r2SCAN+rVV10 predicts that hexagonal Cs1 S2 Tm1 in P6_3/mmc has a conduction-band effective mass of 0.47 m_0. r2SCAN+rVV10 predicts that triclinic H20 N8 O12 P4 in P-1 has an E above hull of 130 meV per atom, a cohesive energy of the solid of 4.05 eV atom⁻¹ and a ρ of 1.90 g/cm³. r2SCAN+rVV10 predicts that cubic caesium hexachloroosmate(IV) in Fm-3m has an Os spin moment magnitude (with SOC) of 1.12 μ_B and a spin contribution to the total magnetic moment with SOC of 1.87 μB per formula unit. r²SCAN gives trigonal Cu8 Pd1 Sc3 in P3m1 (remark: metallic, and in good metals electrons carry most of the heat) a bulk/shear modulus ratio of 2.55, a longitudinal elastic wave velocity (v_l) of 5.16 km s⁻¹, a shear-wave speed c_s of 2.62 km s⁻¹, a v_m of 2.93 km s⁻¹, a Θ_D of 362 K and a theoretical minimum κ_L of 0.99 W m-1 K-1. r2SCAN+rVV10 predicts that triclinic In2 S2 Se2 Zn1 in P1 has a Bader volume averaged over Zn sites of 14.0 Å^3, a Bader volume averaged over In sites of 19.7 Å^3, a Bader volume averaged over Se sites of 32.3 Å^3 and a Bader volume averaged over S sites of 29.3 Å^3. r²SCAN gives tetragonal Ir1 Pd4 Y5 in P4/mmm a spectral extent of optical hyperbolicity of 0.00 eV and an avg. Im ε_inter for λ from 800 to 2500 nm of 13. r²SCAN gives Li3Sm2TmSe6 in C2/m a closest Li–Se contact distance of 2.81 Å, a closest Tm–Se contact distance of 2.83 Å and a closest Sm–Se contact distance of 2.90 Å. r2SCAN+U predicts that monoclinic Fe1 Mg3 O8 Si2 in P2_1/c has a conduction-band density-of-states effective mass of 9.1 m_0, an effective DOS N_c (T = 300 K) of 6.9e+20 cm^-3, an energy separation to the next conduction band of the same spin of 0.00 eV, an energy of the opposite-spin conduction band minimum above the CBM of 0.10 eV, a density-of-states mass m_d* for holes of 20 m_0 and a hole effective density of states (Nv) at 300 K of 2.2e+21 cm^-3. r²SCAN gives tetragonal Ca1 F11 Pd2 in I4/mcm a partial DOS of Ca 3d states at E_F per eV and Ca atom of 0.013, a partial DOS of Pd 4d states at E_F per eV and Pd atom of 1.67 and a partial DOS of F 2p states at E_F per eV and F atom of 0.55. r2SCAN+rVV10 gives cubic Bi1 I3 Sr3 in Pm-3m an electric field gradient V_zz at Sr of -7.21 ×10²¹ V/m², a strontium electric field gradient (EFG) asymmetry parameter of 0.00, an unsigned quadrupole coupling constant (QCC) of Sr of 53.2 MHz, a maximum strontium nuclear quadrupole resonance (NQR) frequency of 8.86 MHz, an electric field gradient V_zz at Bi of 0.00 ×10²¹ V/m² and an electric field gradient V_zz at I of -14.4 ×10²¹ V/m². HSE06 predicts that Ba3Sb2O6 in P-1 has a theoretical E_g of 3.78 eV. r²SCAN predicts that tetragonal Ac1 Al4 Os1 Si2 in P4/mmm has a partial DOS of Ac 6d states at E_F per eV and Ac atom of 0.26, a partial DOS of Ac 5f states at E_F per eV and Ac atom of 0.19, a partial DOS of Os 5d states at E_F per eV and Os atom of 0.34, a partial DOS of Al 3p states at E_F per eV and Al atom of 0.28 and a partial DOS of Si 3p states at E_F per eV and Si atom of 0.19. r2SCAN+rVV10 shifted to the HSE06 gap predicts that Cu3(TeO3)2Br2 in C2/m has a static refractive index n(0) of 2.09, an ε_inf of 4.39, a n at 589 nm of 2.19, a long-wavelength birefringence of 0.352, a birefringence Δn at 589 nm of 0.433 and an Abbe number of 14. r2SCAN+rVV10 shifted to the HSE06 gap gives monoclinic C12H16O2 in P2_1/c a n_b(589 nm) of 1.65, a RI at 589 nm (22° from the c axis) of 1.66 and an index of refraction at 58° to the a-axis for a wavelength of 589 nm of 1.69. r²SCAN predicts that tetragonal Al2 Mn1 Pd5 in I4/mmm has an electric field gradient V_zz at Mn of -0.03 ×10²¹ V/m², an electric field gradient V_zz at Al of -0.64 ×10²¹ V/m², an aluminum electric field gradient (EFG) asymmetry parameter of 0.00, an unsigned quadrupole coupling constant (QCC) of Al of 2.27 MHz and a maximum aluminum nuclear quadrupole resonance (NQR) frequency of 0.680 MHz. r²SCAN predicts that CeCoH6 in R-3m has a magnetic moment per atom of 0.12 μB per atom. HSE06 gives MnVS4 in C2/m a theoretical bandgap E_g for a single spin orientation of 1.24 eV. r²SCAN gives hexagonal Ca1 Ga2 Sn2 Sr1 in P6_3/mmc a N(E_F) of 0.093 per eV per atom. r2SCAN shifted to the HSE06 gap gives K3Hg(NO2)4(NO3) in Pnma a photon energy at which the direct absorption coefficient reaches 1 μm⁻¹ of 4.24 eV, a theoretical optical absorption onset relative to E_g of 0.01 eV, a photon energy at which the direct absorption coefficient reaches 10 μm⁻¹ of 4.47 eV, a linear absorption coefficient (direct transitions, 589 nm) of 0.00 per μm and an ideal PCE at 0.5 μm absorber thickness (direct transitions only) of 0.0 %. r2SCAN+rVV10 predicts that Rb3Sc2InS6 in C2/m has a theoretical minimum direct band gap of 2.42 eV. r2SCAN+rVV10 gives tetragonal silver aluminum diselenide in P-4m2 a number of electrons in occupied 4d states per Ag atom of 9.9, a barycentre of the filled part of the Ag 4d band referenced to the valence band edge E_v of -3.30 eV, a number of electrons in occupied 3p states per Al atom of 1.6, a number of electrons in occupied 4p states per Se atom of 4.7 and a barycentre of the filled part of the Se 4p band referenced to the valence band edge E_v of -3.13 eV. r²SCAN predicts that cubic Hf1 Rh1 Sn1 in F-43m has a plasma energy ħω_p of 3.92 eV, an RMS Fermi velocity of 3.26 ×10⁵ m/s and a figure of merit ρ_0λ of 11.4 ×10⁻¹⁶ Ω m². r2SCAN+rVV10 gives cubic Ba1 Sb3 Sr3 in P2_13 a N(E_F) of 0.91 per eV per atom. r²SCAN gives HfNiIr in Cmcm a cell volume per atom of 14.8 Å^3/atom.